orthorhombic calcium thiosilicate [Ama2, orthorhombic] by r2SCAN -> computed band-gap energy 3.55 eV
orthorhombic Na3AgO2 [Ibam, orthorhombic] by PBEsol, quasi-harmonic to first order -> orientationally averaged linear TEC α at T = 300 K (GGA-PBEsol) 23.7 ppm/K, GGA-PBEsol mean Grüneisen coefficient at 300 K 1.46
Li3TaSe4 [P-43m] by an optimally tuned hybrid with spin-orbit coupling -> computed band-gap energy 4.61 eV
Li2CeAs2 [P-3m1] by r2SCAN -> bulk elastic modulus 52 GPa
Cs2SrCaBi2 [P-4m2] by r2SCAN+rVV10 -> V/N 46.8 Å³/atom
CsRuO3 [P-6m2] by r2SCAN -> V/N 18.0 Å³/atom
K2NiF4-type Rb2MgF4 [I4/mmm, tetragonal] by r2SCAN -> calculated density 3.98 g/cm3, signed distance to the hull of all other phases (positive above) -18 meV/atom, E_coh 4.33 eV per atom
CaMnO(AsO4) [C2/c] by r2SCAN+U -> magnetic moment per atom 0.00 μ_B/atom
orthorhombic tripotassium orthovanadate [Pmn21, orthorhombic] by r2SCAN -> heat of formation -2.33 eV per atom
YbCuSb [P63/mmc] by r2SCAN -> calculated density 8.89 g/cm3, signed distance to the hull of all other phases (positive above) -24 meV/atom, E_coh 3.60 eV per atom
monoclinic Na3Mn5O10 [C2/m, monoclinic] by r2SCAN+U -> V/N 11.6 Å³/atom
Y2Mo3Si4 [P21/c] by r2SCAN -> V/N 16.8 Å³/atom